{"compound": "Li₂MnSnSe₄", "space_group": "I4̄, No. 82", "method": "PBEsol+U+SOC", "net magnetic moment [μB/atom]": 0.00}
{"compound": "K₃Bi₃TeS₂Se₃", "space_group": "Cm, No. 8", "method": "GGA-PBEsol", "remark": "doubtful", "mean electronic relative permittivity": 9.263, "long-wavelength refractive index (mean over directions)": 3.043}
{"compound": "K₃Au₂Br", "space_group": "P4/mmm, No. 123", "method": "r²SCAN", "mean electron effective mass [m_e]": 0.32}
{"compound": "Ta3Mo2Rh", "space_group": "P4/mmm", "method": "r²SCAN", "phonon-limited resistivity at 300 K [μΩ cm]": 26.2}
{"compound": "Pd10CoNi", "space_group": "I4/mmm", "method": "r²SCAN", "density [g/cm³]": 11.39, "mean distance to the nearest neighbour [Å]": 2.670, "lattice constant a [Å]": 3.903, "lattice constant c [Å]": 22.62, "mean distance from the Pd site to its 12 nearest neighbours [Å]": 2.748}
{"compound": "Mg₂STe", "space_group": "P3m1, No. 156", "system": "(0001)-plane biaxial strain: +0.75%", "method": "HSE", "lowest optical phonon at the zone centre (negative if imaginary) [cm⁻¹]": 67.66}
{"compound": "YInAl₂N₄", "space_group": "I4̄, No. 82", "method": "GGA-PBEsol", "elastic constant C33 [GPa]": 165.1, "elastic constant C44 [GPa]": 97.34, "Poisson's ratio (Hill average)": 0.337, "longitudinal speed of sound in a polycrystal [km/s]": 6.864, "transverse speed of sound in a polycrystal [km/s]": 3.406, "elastic Debye temperature [K]": 482.0}
{"compound": "PtCu", "space_group": "P4/nmm, No. 129", "method": "EAM (force field)", "volume [Å³/atom]": 13.0}
{"compound": "Ca₄N₂ClI", "space_group": "P6̄m2, No. 187", "system": "-2% uniaxial strain parallel to [112̄0]", "method": "GGA-PBEsol", "lowest optical phonon at the zone centre (negative if imaginary) [cm⁻¹]": 63.15}
{"compound": "InPdCu₂Sn₈", "space_group": "I4/mmm, No. 139", "method": "GGA-PBEsol", "calculated band gap [eV]": 0.00}
{"compound": "AgCuIn₂Se₂Te₂", "space_group": "C2, No. 5", "method": "MACE-MPA-0 (machine-learned potential)", "formation energy [eV/atom]": -0.37}
{"compound": "Ga2Al2PN3", "space_group": "Pmm2", "method": "PET-MAD-S 1.6 (machine-learned potential)", "formation energy [eV/atom]": -0.85}
{"compound": "Al₂Si", "space_group": "P3̄m1, No. 164", "method": "r2SCAN+D3(BJ)", "lowest optical phonon at the zone centre (negative if imaginary) [cm⁻¹]": 205.3}
{"compound": "Y₃Ru₂Cd", "space_group": "P4/mmm, No. 123", "system": "at the lattice parameters of Y₃Ru₂In", "method": "GGA-PBEsol", "resistivity from phonons at 300 K (in the basal plane) [μΩ cm]": 14.79, "resistivity from phonons at 300 K (along c) [μΩ cm]": 17.51, "electron-phonon coupling constant λ": 0.331, "electrons' mean free path at 300 K [nm]": 9.243}
{"compound": "BeZnTe₂", "space_group": "R3m, No. 160", "system": "+4.5% biaxial (0001) strain at constant perpendicular cell length", "method": "GGA-PBEsol", "lowest optical phonon at the zone centre (negative if imaginary) [cm⁻¹]": 56.22}
{"compound": "Sn2O3", "space_group": "C2/m", "method": "HSE06+D3(BJ)", "calculated smallest direct gap [eV]": 2.521}